DFT results

TMA precursor adsorbed on bare InAs(110), associative (non-dissociative) adsorption at 0.64 nm⁻²
functional: r²SCAN+rVV10
minimum Al-As distance between adsorbate Al and surface As: 2.61 angstrom
largest adsorption-induced change in Al-C bond length: 0.066 angstrom